DFT (PBE) run on HfO2 [P42/nmc] (remark: doubtful: it includes the strain energy of another functional's geometry) finished: total-energy difference E − E_Pca21 = 26.03 meV/atom